DFT results

[r²SCAN+D3(BJ)-ATM] Ta2Mo2O11 (R-3m): theoretical lowest direct band-gap energy E_dir = 3.116 eV
[HSE06@PBE] GeSi2O6 (C222), +3% biaxial strain in the (001) plane, other dimensions held: theoretical lowest direct band-gap energy E_dir = 6.262 eV
[HSE06@PBE] YInF6 (P4/mmm), -0.75% biaxial strain in the (110) plane: theoretical lowest direct band-gap energy E_dir = 7.306 eV
[GGA-PBE] Li8HfO6 (R-3), +2% biaxial strain in the (0001) plane, other dimensions held: theoretical lowest direct band-gap energy E_dir = 5.213 eV